DFT results

ZrIn6 (Fm-3m)
functional: HSE06
near-Fermi-level density of states (DOS, window half-width ≈ 0.2 eV): 0.437 states/eV per atom